## Cs$_3$NpS$_8$Sc$_3$ (#166)
r2SCAN+rVV10 results
electron density of states mass: 7.0 m_e
effective density of conduction states at 300 K: 4.6e+20 per cm³
distance to the next conduction band of its spin: 0.05 eV
hole mass: 9.5 m_e
hole density of states mass: 8.1 m_e
effective density of valence states at 300 K: 5.7e+20 per cm³

## Gd$_3$In$_5$O$_{12}$ (#230)
DFT-r2SCAN results
electron density of states mass: 0.19 m_e
effective density of conduction states at 300 K: 2.1e+18 per cm³
distance to the next conduction band of its spin: 1.95 eV
distance to the conduction bottom of the other spin: 0.09 eV
hole mass: 4.6 m_e
hole density of states mass: 4.7 m_e

## C$_{12}$H$_6$O$_2$Br$_4$ (#5)
r2SCAN+rVV10 results
electron density of states mass: 5.2 m_e
effective density of conduction states at 300 K: 3e+20 per cm³
distance to the next conduction band: 0.00 eV
hole mass: 1.9 m_e
hole density of states mass: 2.6 m_e
effective density of valence states at 300 K: 1e+20 per cm³

## CaZr2TeO8 (Cmmm)
DFT-r2SCAN results
electron density of states mass: 1.4 m_e
effective density of conduction states at 300 K: 4.2e+19 per cm³
distance to the next conduction band: 1.69 eV
hole mass: 2.4 m_e
hole density of states mass: 2.3 m_e
effective density of valence states at 300 K: 9e+19 per cm³

## In$_2$O$_{18}$Se$_6$Sr$_3$ (#167)
DFT-r2SCAN results
electron density of states mass: 2.2 m_e
effective density of conduction states at 300 K: 8.4e+19 per cm³
distance to the next conduction band: 0.00 eV
hole mass: 36 m_e
hole density of states mass: 21 m_e
effective density of valence states at 300 K: 2.4e+21 per cm³

## Cs$_2$In$_4$O$_7$ (#162)
DFT-r2SCAN results
electron density of states mass: 0.26 m_e
effective density of conduction states at 300 K: 3.4e+18 per cm³
distance to the next conduction band: 3.10 eV
hole mass: 2.0 m_e
hole density of states mass: 7.7 m_e
effective density of valence states at 300 K: 5.4e+20 per cm³

## As$_2$Cl$_9$Cs$_2$Rb (#164)
r2SCAN+rVV10 results
electron density of states mass: 1.2 m_e
effective density of conduction states at 300 K: 3.1e+19 per cm³
distance to the next conduction band: 0.20 eV
hole mass: 1.2 m_e
hole density of states mass: 1.7 m_e
effective density of valence states at 300 K: 5.5e+19 per cm³

## Br$_6$Li$_2$MnSr (#146)
r2SCAN+U+rVV10 results
electron density of states mass: 12 m_e
effective density of conduction states at 300 K: 1.1e+21 per cm³
distance to the next conduction band of its spin: 0.01 eV
distance to the conduction bottom of the other spin: 0.00 eV
hole mass: 5.9 m_e
hole density of states mass: 7.8 m_e

## InTaF6 (P1)
DFT-r2SCAN results
electron density of states mass: 11 m_e
effective density of conduction states at 300 K: 8.9e+20 per cm³
distance to the next conduction band: 0.00 eV
hole mass: 1.8 m_e
hole density of states mass: 1.7 m_e
effective density of valence states at 300 K: 5.4e+19 per cm³

## AcCsO$_7$Ta$_2$ (#123)
DFT-r2SCAN results
electron density of states mass: 1.4 m_e
effective density of conduction states at 300 K: 4.2e+19 per cm³
distance to the next conduction band: 0.03 eV
hole mass: 2.7 m_e
hole density of states mass: 5.0 m_e
effective density of valence states at 300 K: 2.8e+20 per cm³

## Bi$_2$O$_6$SrTe (#146)
DFT-r2SCAN results
electron density of states mass: 4.8 m_e
effective density of conduction states at 300 K: 2.6e+20 per cm³
distance to the next conduction band: 0.51 eV
hole mass: 1.6 m_e
hole density of states mass: 1.6 m_e
effective density of valence states at 300 K: 5.2e+19 per cm³

## Ce$_2$Cs$_3$Se$_6$Y (#12)
r2SCAN+rVV10 results
electron density of states mass: 1.6 m_e
effective density of conduction states at 300 K: 5e+19 per cm³
distance to the next conduction band of its spin: 0.08 eV
hole density of states mass: 31 m_e
effective density of valence states at 300 K: 4.3e+21 per cm³
distance to the next valence band of its spin: 1.51 eV

## Bi$_2$MgO$_6$Pt (#14)
DFT-r2SCAN results
electron density of states mass: 1.7 m_e
effective density of conduction states at 300 K: 5.6e+19 per cm³
distance to the next conduction band: 0.00 eV
hole mass: 1.6 m_e
hole density of states mass: 2.3 m_e
effective density of valence states at 300 K: 8.7e+19 per cm³

## Ba$_2$CaO$_6$Si$_2$ (#166)
DFT-r2SCAN results
electron density of states mass: 3.4 m_e
effective density of conduction states at 300 K: 1.6e+20 per cm³
distance to the next conduction band: 0.00 eV
hole mass: 1.3 m_e
hole density of states mass: 1.5 m_e
effective density of valence states at 300 K: 4.5e+19 per cm³

## Cl$_5$CsLiPu (#15)
r2SCAN+rVV10 results
electron density of states mass: 9.1 m_e
effective density of conduction states at 300 K: 6.9e+20 per cm³
distance to the next conduction band of its spin: 0.00 eV
distance to the conduction bottom of the other spin: 1.62 eV
hole mass: 39 m_e
hole density of states mass: 14 m_e

## BaLaO$_6$SrW (#2)
r2SCAN+U results
electron density of states mass: 1.4 m_e
effective density of conduction states at 300 K: 4.2e+19 per cm³
distance to the next conduction band of its spin: 0.00 eV
distance to the conduction bottom of the other spin: 0.29 eV
hole mass: 5.5 m_e
hole density of states mass: 4.4 m_e

## Na3LiMn2O6 (C2/m)
r2SCAN+U results
electron density of states mass: 5.1 m_e
effective density of conduction states at 300 K: 2.9e+20 per cm³
distance to the next conduction band of its spin: 0.22 eV
hole mass: 4.6 m_e
hole density of states mass: 7.9 m_e
effective density of valence states at 300 K: 5.6e+20 per cm³

## LiMg(NH3)2(BH4)3 (P63/m)
DFT-r2SCAN results
electron density of states mass: 0.82 m_e
effective density of conduction states at 300 K: 1.9e+19 per cm³
distance to the next conduction band: 0.18 eV
hole mass: 4.6 m_e
hole density of states mass: 4.1 m_e
effective density of valence states at 300 K: 2.1e+20 per cm³

## AgBaCoF$_6$ (#1)
r2SCAN+U results
electron density of states mass: 21 m_e
effective density of conduction states at 300 K: 2.4e+21 per cm³
distance to the next conduction band of its spin: 0.07 eV
hole mass: 7.1 m_e
hole density of states mass: 20 m_e
effective density of valence states at 300 K: 2.3e+21 per cm³

## CuGa$_5$Te$_8$ (#5)
r2SCAN+rVV10 results
electron density of states mass: 0.30 m_e
effective density of conduction states at 300 K: 4.1e+18 per cm³
distance to the next conduction band: 0.51 eV
hole mass: 0.52 m_e
hole density of states mass: 0.91 m_e
effective density of valence states at 300 K: 2.2e+19 per cm³

## Br$_8$PbSn$_3$ (#166)
r2SCAN+rVV10 results
electron density of states mass: 0.62 m_e
effective density of conduction states at 300 K: 1.2e+19 per cm³
distance to the next conduction band: 0.85 eV
hole mass: 1.4 m_e
hole density of states mass: 3.7 m_e
effective density of valence states at 300 K: 1.8e+20 per cm³

## C$_4$H$_{16}$ClN$_8$NpO$_6$ (#15)
r2SCAN+rVV10 results
electron density of states mass: 26 m_e
effective density of conduction states at 300 K: 3.4e+21 per cm³
distance to the next conduction band of its spin: 0.00 eV
distance to the conduction bottom of the other spin: 0.18 eV
hole density of states mass: 32 m_e
effective density of valence states at 300 K: 4.6e+21 per cm³

## MgO$_9$Pb$_3$Ta$_2$ (#164)
DFT-r2SCAN results
electron density of states mass: 0.67 m_e
effective density of conduction states at 300 K: 1.4e+19 per cm³
distance to the next conduction band: 0.50 eV
hole mass: 0.56 m_e
hole density of states mass: 1.3 m_e
effective density of valence states at 300 K: 3.6e+19 per cm³

## Cs$_6$S$_4$Zn (#186)
r2SCAN+rVV10 results
electron density of states mass: 0.48 m_e
effective density of conduction states at 300 K: 8.3e+18 per cm³
distance to the next conduction band: 0.62 eV
hole mass: 3.0 m_e
hole density of states mass: 2.5 m_e
effective density of valence states at 300 K: 9.8e+19 per cm³

## monoclinic niobium oxide phosphate
DFT-r2SCAN results
electron density of states mass: 4.6 m_e
effective density of conduction states at 300 K: 2.5e+20 per cm³
distance to the next conduction band: 0.00 eV
hole mass: 4.7 m_e
hole density of states mass: 5.2 m_e
effective density of valence states at 300 K: 3e+20 per cm³

## MnS$_2$Zn (#156)
DFT-r2SCAN results
electron density of states mass: 4.7 m_e
effective density of conduction states at 300 K: 2.5e+20 per cm³
distance to the next conduction band of its spin: 0.02 eV
hole mass: 3.2 m_e
hole density of states mass: 3.9 m_e
effective density of valence states at 300 K: 1.9e+20 per cm³

## C8H18Br4Si2 (P-1)
r2SCAN+rVV10 results
electron density of states mass: 2.7 m_e
effective density of conduction states at 300 K: 1.1e+20 per cm³
distance to the next conduction band: 0.39 eV
hole mass: 2.8 m_e
hole density of states mass: 5.3 m_e
effective density of valence states at 300 K: 3.1e+20 per cm³

## CuK$_2$P$_3$S$_9$ (#14)
r2SCAN+rVV10 results
electron density of states mass: 2.7 m_e
effective density of conduction states at 300 K: 1.1e+20 per cm³
distance to the next conduction band: 0.00 eV
hole mass: 7.1 m_e
hole density of states mass: 6.5 m_e
effective density of valence states at 300 K: 4.2e+20 per cm³

## Cs3SrMn2F9 (P-3m1)
r2SCAN+U results
electron density of states mass: 0.46 m_e
effective density of conduction states at 300 K: 7.9e+18 per cm³
distance to the next conduction band of its spin: 0.87 eV
hole density of states mass: 46 m_e
effective density of valence states at 300 K: 7.9e+21 per cm³
distance to the next valence band of its spin: 0.00 eV

## C$_9$H$_7$CrNO$_3$ (#2)
r2SCAN+rVV10 results
electron density of states mass: 8.6 m_e
effective density of conduction states at 300 K: 6.3e+20 per cm³
distance to the next conduction band: 0.14 eV
hole mass: 39 m_e
hole density of states mass: 19 m_e
effective density of valence states at 300 K: 2.1e+21 per cm³

## CdCl$_6$RbTl (#149)
r2SCAN+rVV10 results
electron density of states mass: 1.0 m_e
effective density of conduction states at 300 K: 2.6e+19 per cm³
distance to the next conduction band: 2.46 eV
hole mass: 10 m_e
hole density of states mass: 20 m_e
effective density of valence states at 300 K: 2.3e+21 per cm³

## F$_6$RaV$_2$ (#162)
r2SCAN+U results
electron density of states mass: 0.53 m_e
effective density of conduction states at 300 K: 9.6e+18 per cm³
distance to the next conduction band of its spin: 1.90 eV
distance to the next valence band of its spin: 0.00 eV